Simulation summary

adsorbed H atom on the Al-terminated Al3Ti(110) surface precovered with 8.6 CH3/nm², 1.4 nm² cell
functional: rev-vdW-DF2
remark: the surface itself rearranges; the layer rearranges into a lower form than its reference; the layer is metastable
shortest bond from adsorbate H to surface Ti: 1.84 Å
shortest bond from adsorbate H to surface Al: 1.91 Å

ZrSiO4 (I41/amd), Y on Zr's site next to a vacancy of O, charge -1, atom: Si with 3 O at 1.67 to 1.69 Å, 1.4 Å from the defect
functional: r2SCAN ΔSCF
remark: such values missed their lab check; the frozen core may make Si's shifts 10 to 20% too large
core-level Si 2p binding-energy shift (relative to the perfect crystal): -1.51 eV
initial-state part of the Si 2p shift (relative to the perfect crystal): -0.89 eV
final-state (screening) part of the Si 2p shift (relative to the perfect crystal): -0.62 eV

4H-CSi, S_Si center, 4H polytype, charge -1, Cs symmetry
functional: RPBE at r2SCAN's lattice
mean distance from S to 3 C neighbours (for the defect's S, 96-site cell, one k-point): 1.898 Å

Al (Fm-3m), adsorbed atomic Cl on the (111) surface, unreconstructed, with the B step (close-packed, with a triangular microfacet), on the vicinal (332) surface with terraces 13.1 Å wide, one Cl per 8.5 Å of step
functional: RPBE on rescaled PBEsol geometries
remark: the same calculation in r2SCAN+rVV10 missed its lab check
binding energy to the step (from its best terrace site to its best step site, positive if it gathers at steps): 0.36 eV
change in the step energy per length (on moving the Cl from the terrace to the step): -42 meV/Å
log10 of the ratio of its best step site's occupancy to its best terrace site's (dilute Boltzmann estimate at 25 °C): 6.1
log10 of the ratio of its best step site's occupancy to its best terrace site's (dilute Boltzmann estimate at 200 °C): 3.8
log10 of the ratio of its best step site's occupancy to its best terrace site's (dilute Boltzmann estimate at 400 °C): 2.7

amorphous multicomponent oxide with In, Ga and Zn cations in a mole ratio of 1:3:6, Ga atom (with a share of the trapped electrons; neighbours O at 1.86, 1.90 and 1.98 Å; nearest metal Ga at 2.43 Å; 1.47 Å from the defect) at an O vacancy (charge 0; the missing O was bonded to 2 Ga and 1 Zn; nearest metals Ga at 1.5 Å, Ga at 1.6 Å, Zn at 2.4 Å, Ga at 3.3 Å and Zn at 3.5 Å)
functional: LAK ΔSCF on r2SCAN geometries
remark: not checked against measurements; a learned potential made the glass
core-level Ga 2p binding-energy shift (relative to its element's mean in the defect-free film): -0.10 eV

Os (P63/mmc, No. 194), isolated 0.65 nm thick (0001) slab, 3 atomic layers, with 7.7 Cl atoms/nm² adsorbed in an ordered layer on the top face, 300 K, current along [1-100]
functional: r²SCAN
remark: not checked against measurements; the adsorbed atoms are so close that they probably repel and overlap
ballistic conductance per width (Fermi level shifted by -0.2 eV): 10.6 G₀/nm
ballistic conductance per width (Fermi level shifted by -0.1 eV): 10.2 G₀/nm
ballistic conductance per width (Fermi level shifted by +0.1 eV): 9.95 G₀/nm
ballistic conductance per width (Fermi level shifted by +0.2 eV): 10.0 G₀/nm

(0001)-oriented LaF3 surface, ligand transfer F* + Al(C2H5)3 → C2H5* + AlF(C2H5)2, which hands C2H5 to a top La atom (originally bonded to 9 F), 1.33 nm² cell
functional: ωB97M-V//r2SCAN+rVV10
remark: not checked against measurements
adsorption energy before reaction (negative if bound): -1.70 eV
reaction energy (from the separated reactants to the separated products): 0.84 eV
reaction energy (from the separated reactants to the adsorbed products, before desorption): -0.41 eV
desorption energy of the gaseous product: 1.25 eV

Al(CH3)3* → Al(CH3)2* + CH3* on Al-terminated NiAl(100)
functional: harmonic transition-state theory on RPBE//rev-vdW-DF2
remark: it probably has a faster way to split; an earlier saddle may be higher
log10 of the forward rate constant in s⁻¹ (200 °C): 13.0
log10 of the forward rate constant in s⁻¹ (300 °C): 12.9
log10 of the forward rate constant in s⁻¹ (400 °C): 12.9
log10 of the backward rate constant in s⁻¹ (300 °C, per site at unit coverages): 2.9
log10 of the reaction probability per collision from the gas (300 °C): -1.9

NiCl2* + Si(CH3)3* → NiCl* + SiCl(CH3)3* on Ni(111)
functional: harmonic transition-state theory on optB88-vdW//rev-vdW-DF2
remark: the same calculation in rev-vdW-DF2 missed its lab check on barriers; only an estimate, as no saddle converged
log10 of the forward rate constant in s⁻¹ (200 °C, per site at unit coverages): -4.3
log10 of the forward rate constant in s⁻¹ (300 °C, per site at unit coverages): -1.5
log10 of the forward rate constant in s⁻¹ (400 °C, per site at unit coverages): 0.5
log10 of the backward rate constant in s⁻¹ (300 °C, per site at unit coverages): 5.1

monoclinic HfO2 (P21/c, No. 14), Nb_Hf-Si_Hf pair, charge -2, spin 1/2, about C1 symmetry, nucleus: Si with 3 O at 1.65 to 1.70 Å, part of the defect, 3.71 Å from the atom with the most spin
functional: HSE
remark: may be spin-contaminated; the isotropic part lacks core polarization
principal ²⁹Si hyperfine value (smallest in size): 1613 MHz
principal ²⁹Si hyperfine value (middle in size): 1615 MHz
principal ²⁹Si hyperfine value (largest in size): 1795 MHz

non-crystalline InGaZnO4, O atom (bonded to 1 In, 1 Ga and 1 Zn; 3.58 Å from the defect) at an O vacancy (charge +2; the missing O was bonded to 1 In, 1 Ga and 2 Zn; nearest metals Zn at 1.9 Å, Ga at 2.0 Å, Zn at 2.4 Å, In at 2.5 Å and Ga at 3.2 Å)
functional: LAK on r2SCAN geometries
remark: such values missed their lab check; a learned potential made the glass
quadrupole coupling C_Q of ¹⁷O: 4.84 MHz

amorphous Ni60Al15C25, melt-quenched, begun with parallel moments, atoms at rest
functional: LDA + Kubo-Greenwood on PBEsol geometries
remark: the same calculation in PBEsol missed its lab check on glasses; some light atoms bonded to each other; a learned potential made the glass
residual resistivity of one spin channel alone (spin parallel to the starting moments): 370 μΩ cm
residual resistivity of one spin channel alone (spin antiparallel to the starting moments): 370 μΩ cm

CH3C(CH)(CH3)NH2* on W(110)
functional: rev-vdW-DF2
remark: this method missed its lab check
formation energy (against CH4(g), NH3(g) and H2(g)): 1.25 eV

initially bare (111)-oriented Cu2O after a surface uptake of 4.8 × 10¹⁴ HCl/cm², removal of one surface atom as CuCl(g), 1.24 nm² cell
functional: HSE06//r2SCAN+rVV10
remark: not checked against measurements; a rebuilt layer, which a real surface needn't reach; an upper bound
removal energy (at the easiest site found, with any ligands taken from the surface): 2.32 eV

Al at the coincidence boundary between Rh (111) and TiN (001), one solute atom per 1.00 nm², matched at 16:11 surface cells, rotated by 4.3°, TiN strained by 2.4% and -0.8%
functional: RPBE
remark: not checked against measurements; an idealized interface, with no sites tried inside the TiN
segregation energy from a substitutional site in bulk Rh (negative if bound) (most stable site): -0.13 eV

Al3Os2 (I4/mmm, No. 139), isolated 1.27 nm thick (101) slab, 21 atomic layers, both faces Al-terminated and cut 0.59 Å above the next Al layer, 300 K, current along [010]
functional: RPBE on rescaled r2SCAN geometries
remark: not checked against measurements; functionals differ widely on its moments
ballistic conductance per width (Fermi level shifted by -0.2 eV): 8.29 G₀/nm
ballistic conductance per width (Fermi level shifted by -0.1 eV): 8.61 G₀/nm
ballistic conductance per width (Fermi level shifted by +0.1 eV): 7.97 G₀/nm
ballistic conductance per width (Fermi level shifted by +0.2 eV): 6.48 G₀/nm